When CrHfF<sub>6</sub> (space group I4/mmm) (3 GPa) is calculated with DFT (PBEsol), the relative volume variation is -3.830 %.